[rSCAN] In2TeSe, 2D sheet, +2% biaxial strain in its plane (remark: doubtful): electron affinity = 4.50 eV
[LDA] In2AlAs2Sb (space group P3m1, #156), at 3 GPa: volume = 26.2 Å³ per atom
[LDA] PbSi5N8 (space group Pm, #6): mean electron mass = 0.56 electron masses
[GFN1-xTB (tight binding)] HfTi4N5 (space group Immm, #71), at 16 GPa: volume = 8.8 Å³ per atom